Simulation summary

KLi$_{6}$IrO$_{6}$ in R$\bar{3}$m, neutral Li vacancy (V$_\text{Li}$), 28-atom simulation cell | r²SCAN | mean outward shift of the defect site's first shell of neighbours 0.111 Å | largest shift of a host atom 0.183 Å
ordered Hf$_{0.5}$Zr$_{0.25}$Ti$_{0.25}$S$_{2}$ in P3m1, neutral S vacancy (V$_\text{S}$) (site 6 of 8), 36 atoms per supercell, pure elements as reference | r2SCAN+D3(BJ) | formation energy 1.84 eV
HfNi$_{2}$Si$_{2}$ in P4/nmm, Ti on the Hf site (Ti$_\text{Hf}$), 1 out of 8 | PET-OMat-S (machine-learned potential) | substitution energy 0.69 eV
Rh$_{2}$NiAl$_{3}$ in P4/mmm, neutral Ni vacancy (V$_\text{Ni}$), 24-atom simulation cell | GGA-PBEsol | density of states within about 0.4 eV of the Fermi level 0.335 states/eV per atom
Sc$_{5}$HfN$_{6}$ in C2/m, (010) surface, 4.7 Å thick film | GGA-PBEsol | surface energy 3.09 J/m²
Ca$_{4}$MgSe$_{5}$ in R$\bar{3}$m | HSE | computed widest gap near the Fermi level 3.030 eV | computed gap between filled and empty levels 3.030 eV
IrCo4Al5 in Cmmm | r²SCAN | computed band gap 0.00 eV
Li$_{2}$BeSiSe$_{4}$ in I$\bar{4}$ | mTASK | computed widest gap near the Fermi level 4.516 eV | computed gap between filled and empty levels 4.516 eV
MgHfBi in Fmmm | r²SCAN | density of states within about 0.4 eV of the Fermi level 0.432 states/eV per atom
Ca$_{2}$SnBiO$_{6}$ in R3 | mBEEF | density of states within about 0.4 eV of the Fermi level 0.207 states/eV per atom
MnFeSi in P$\bar{6}$2m | r²SCAN | transverse speed of sound in a polycrystal 3.675 km/s | elastic Debye temperature 530.8 K
TiNbSe in P4/nmm | MS-B86bl (remark: doubtful: it includes the strain energy of another functional's geometry) | formation energy -0.74 eV per atom
MgBeZn2Te4 in P3m1, Sb substituting for Zn (site 1 of 2), 1 in 8 | r2SCAN+D3(BJ)-ATM | computed widest gap near the Fermi level 0.652 eV | computed gap between filled and empty levels 0.000 eV
VSnSSe$_{3}$ in Pm, 2D sheet, 1-layer | DFT-LDA | density of states within about 0.2 eV of the Fermi level 0.602 states/eV per atom | spin polarisation near the Fermi level 51.42 % | largest spin moment on one atom 0.856 μB
PdP$_{2}$S$_{6}$ in C2 | r2SCAN+D3(BJ) | formation energy -0.32 eV per atom
MnPdNi$_{4}$ in F$\bar{4}$3m, neutral Pd vacancy (V$_\text{Pd}$), 24-atom simulation cell | r²SCAN | density of states within about 0.4 eV of the Fermi level 1.125 states/eV per atom | spin polarisation near the Fermi level -64.55 % | net spin moment of the cell 26.79 μB | largest spin moment on one atom 4.110 μB